Calculated properties

Within r2SCAN+rVV10, cubic Cs2SeBr6 in Fm-3m is found to have a distance to the next valence band of 0.00 eV.
Within DFT-r2SCAN, tetragonal HfTaNb2 in P4/mmm is found to have an absorption of a small sphere in water (400 to 700 nm) of 18 μm²/μm³ and an absorption of a small sphere in water (700 to 1350 nm) of 3.3 μm²/μm³.
Within DFT-r2SCAN, tetragonal La8Pd5Au in I-4 is found to have a resistivity times mean free path along worst axis of 36.7 ×10⁻¹⁶ Ω m².
monoclinic C12H8N2O4S2 in C2/c was studied in r2SCAN+rVV10, where its mean Bader charge (C) equals 0.02 e, its mean Bader charge (H) equals 0.11 e, its mean Bader charge (O) equals -0.50 e, its mean Bader charge (N) equals 0.34 e and its mean Bader charge (S) equals 0.11 e.
Within r2SCAN+rVV10 shifted to the HSE06 gap, monoclinic CsNpGeI6 in C2 is found to have a refractive index at 589 nm (at 4° from c) of 2.03, a refractive index at 589 nm (along b) of 2.09 and a refractive index at 589 nm (nearly perpendicular to the bc plane) of 2.12.
InRhIrO6 in P-31c was studied in DFT-r2SCAN, where its field gradient Vzz (In) equals -0.52 ×10²¹ V/m², its field gradient's asymmetry (In) equals 0.00, its quadrupole coupling size (In) equals 9.71 MHz, its highest NQR line (In) equals 1.62 MHz, its field gradient Vzz (Rh) equals 5.11 ×10²¹ V/m² and its field gradient's asymmetry (Rh) equals 0.00.
monoclinic Y6C2NS3 in C2/m was studied in DFT-r2SCAN, where its elastic constant (C11) equals 244 GPa, its elastic constant (C12) equals 49.5 GPa, its elastic constant (C13) equals 53.3 GPa, its elastic constant (C22) equals 224 GPa, its elastic constant (C23) equals 78.1 GPa and its elastic constant (C33) equals 216 GPa.
Within DFT-r2SCAN, orthorhombic ZnPbP14 in Pnma is found to have a nearest neighbours (P–P) of 2.19 Å, a nearest neighbours (Zn–P) of 2.41 Å and a nearest neighbours (Pb–P) of 2.79 Å.